First-principles data

formula  symmetry  system  functional  remark  hole effective mass (harmonic mean over directions) [mₑ]
rhombohedral CsRb₂Ag₃As₂  R3̄m  -  DFT (r2SCAN)  doubtful  0.845
monoclinic Ga₂Al₃BAs₆  Cm  +2.4% (010) biaxial strain  LAK  -  0.214
hexagonal lithium aluminium oxide (LiAlO₂)  P6₃/mmc  8 GPa  MS-B86bl  -  1.241
monoclinic SnWO₅  C2  uniaxially strained by +3% along [010], zero transverse strain  DFT (PBEsol)  doubtful  3.126